Computed values

In<sub>3</sub>Ga<sub>2</sub>AlP<sub>6</sub> (C2); PET-OMat-S (machine-learned potential); VRH shear modulus G: 37.45 GPa; isotropic Young's modulus in the Voigt–Reuss–Hill (VRH) scheme: 94.99 GPa
VMn<sub>3</sub>O<sub>8</sub> (C2/m); PET-OMat-S (machine-learned potential); VRH shear modulus G: 97.54 GPa; isotropic Young's modulus in the Voigt–Reuss–Hill (VRH) scheme: 248.2 GPa
Pt<sub>2</sub>Ni<sub>2</sub>GeSi<sub>3</sub> (Pm); PET-OMat-S (machine-learned potential); VRH shear modulus G: 56.24 GPa; isotropic Young's modulus in the Voigt–Reuss–Hill (VRH) scheme: 150.7 GPa
LiPSe<sub>2</sub> (Cc); PET-MAD-S 1.6 (machine-learned potential); VRH shear modulus G: 15.24 GPa; isotropic Young's modulus in the Voigt–Reuss–Hill (VRH) scheme: 36.92 GPa; maximum phonon frequency at Γ (simulation cell): 399.0 1/cm; Poisson's ratio (Voigt–Reuss–Hill average): 0.211; speed of sound (longitudinal, polycrystalline): 3.349 km s⁻¹; polycrystalline transverse sound velocity: 2.027 km s⁻¹